First-principles data

When Ac2 Mn2 O7 Ra1 [I4/mmm] is calculated with r2SCAN+U, the E_form is -2.95 eV per atom. When Mn1 Pd1 Sc2 [P4/mmm] is calculated with r²SCAN, the E_form is -0.48 eV per atom.